DFT results

With r2SCAN+SOC, we obtain for the point defect Ag_Pt (site 1 of 5) in NbPt12Zn3 intermetallic [P4/mmm, no. 123] (1 of 24 replaced) (remark: doubtful: it includes the strain energy of another functional's geometry) a substitution energy of 1.33 eV. With PET-OMat-S (machine-learned potential), we obtain for the neutral point defect S_Ge in GeSH2 [Cm, no. 8] (36-atom supercell, referenced to the pure elements) (remark: doubtful: it includes the strain energy of another functional's geometry) a defect formation energy of 2.37 eV. With DFT-LDA, we obtain for LiTlZnSe2 [C2/m] a calculated widest gap near the Fermi level of 1.303 eV and a calculated gap between filled and empty levels of 1.303 eV. Calculations on a neutral C interstitial in MnAgZn [P4/nmm] (24-atom cell) with DFT (PBEsol) (remark: doubtful) yield a density of states within about 0.4 eV of the Fermi level of 0.489 states/eV per atom, a spin polarisation near the Fermi level of 4.61 %, a net spin moment of the cell of 0.913 μB and a largest spin moment on one atom of 1.468 μB. With WC, we obtain for a (0001)-oriented surface of Pd (palladium) [R-3m, no. 166] (thickness t = 20.4 Å) a calculated band gap of 0.00 eV. As measured, bulk Pd (Fm-3m) has a band gap of 0 eV (a metal, no gap). Calculations on the neutral point defect v_N (site 2 of 3) in indium aluminum nitride (InAl2N3) [Cc, no. 9] (36-atom supercell) with DFT-LDA (remark: doubtful: the moment doesn't fit the electron count, so bands are partly filled on this k-mesh) yield a net spin moment of the cell of 0.837 μB and a largest spin moment on one atom of 0.058 μB. With optPBE-vdW, we obtain for a (100)-oriented surface of Rb2MgCl2Br2 [I4/mmm, no. 139] (thickness t = 12.5 Å) an electron affinity of 2.40 eV. Calculations on the neutral point defect v_Br in cesium potassium chromium bromide (Cs2KCrBr6) [Fm-3m, no. 225] (30-atom supercell) with DFT (PBEsol) yield a net spin moment of the cell of 10 μB and a largest spin moment on one atom of 3.445 μB. With DFT (PBEsol), we obtain for a (100)-oriented surface of BaCaAsF [P4/nmm, no. 129] (thickness t = 9.4 Å) a calculated band gap of 0.98 eV. Calculations on CoSiGe [P4/nmm, no. 129] with HSE06 hybrid DFT yield a calculated band gap of 0.00 eV. With vdW-DF-cx, we obtain for a neutral Ga interstitial in Mg6In2Ga [P-62m] (27-atom cell, from the pure elements) (remark: doubtful: it includes the strain energy of another functional's geometry) a defect formation energy of 1.57 eV. Calculations on a (110)-oriented surface of hafnium nickel carbide (Hf2NiC) [Cmcm, no. 63] (thickness t = 16.4 Å) with mBEEF yield a density of states within about 0.2 eV of the Fermi level of 0.524 states/eV per atom.